{"compound": "ZrFe2Zn20", "space_group": "Fd-3m", "method": "DFT (r2SCAN)", "density of states within about 0.4 eV of the Fermi energy [states/eV per atom]": 0.294, "arithmetic mean of the Voigt and Reuss shear moduli [GPa]": 68.63, "modulus of elasticity (Hill average) [GPa]": 171.7, "elastic modulus C11 [GPa]": 199.9, "elastic modulus C12 [GPa]": 72.44, "elastic modulus C44 [GPa]": 72.12}
{"compound": "Ba6Ag5Ga", "space_group": "C2/m", "method": "rev-vdW-DF2", "density of states within about 0.4 eV of the Fermi energy [states/eV per atom]": 0.760}
{"compound": "Mg3Cd5Si4", "space_group": "P-43m", "method": "DFT (r2SCAN)", "density of states within about 0.4 eV of the Fermi energy [states/eV per atom]": 0.120, "E_mix (ref. Mg₂Si and Cd₂Si, both Fm-3m) [meV/atom]": -20.73}
{"compound": "Ba2MgCu3As4", "space_group": "P-4m2", "system": "neutral Cu vacancy (4-fold site), 30-atom cell", "method": "DFT (r2SCAN)", "density of states within about 0.4 eV of the Fermi energy [states/eV per atom]": 0.316}
{"compound": "U₂Ni₂Sn", "space_group": "P4/mbm", "method": "DFT (r2SCAN)", "density of states within about 0.4 eV of the Fermi energy [states/eV per atom]": 1.268, "spin polarization P close to the Fermi level [%]": 41.15, "largest local spin magnetic moment μ_spin [μB]": 1.011}
{"compound": "KNi2Sb2P2", "space_group": "Immm", "system": "Al substituting for Ni, 25% Al", "method": "optB88-vdW", "density of states within about 0.4 eV of the Fermi energy [states/eV per atom]": 0.422}
{"compound": "MgLaZn2In", "space_group": "I-4m2", "method": "BEEF-vdW", "density of states within about 0.4 eV of the Fermi energy [states/eV per atom]": 0.600}
{"compound": "TaAlCo4", "space_group": "F-43m", "method": "WC", "density of states within about 0.4 eV of the Fermi energy [states/eV per atom]": 1.278}
{"compound": "LaPtBN", "space_group": "P4/nmm", "system": "Zr dopant on a La site, 1 in 8", "method": "TM", "density of states within about 0.4 eV of the Fermi energy [states/eV per atom]": 0.317}
{"compound": "LaY₂Ir₇Cu₂", "space_group": "C2/m", "system": "Lu dopant on an Y site, 1 in 6", "method": "BEEF-vdW", "density of states within about 0.4 eV of the Fermi energy [states/eV per atom]": 0.733}
{"compound": "AgAl₅", "space_group": "P3m1", "system": "neutral Al interstitial, 48-atom cell", "method": "MS1", "density of states within about 0.4 eV of the Fermi energy [states/eV per atom]": 0.365}
{"compound": "YPd3Au4", "space_group": "C2/m", "method": "rMS-RPBEl", "density of states within about 0.4 eV of the Fermi energy [states/eV per atom]": 0.497}